First-principles data

IGZO [P2/m], Ga self-interstitial, Ga and Zn ordered in rows, charge +2, spin 1/2, about Cs symmetry, nucleus: O with 1 Ga at 1.91 Å, 1 Zn at 2.08 Å and 2 In at 2.22 Å, 2.96 Å from the atom with the most spin, mean of 2 alike by HSE06 (remark: this charge is never the stable one) → isotropic ¹⁷O hyperfine coupling a -87.9 MHz, axial ¹⁷O hyperfine coupling b (A∥ = a + 2b) -12.5 MHz, quadrupole coupling eQVzz/h of ¹⁷O -2.67 MHz, field-gradient asymmetry η 0.38, net spin on the atom (in its Voronoi cell) 0.084 electrons, net s spin on the atom (in its PAW sphere) 0.010 electrons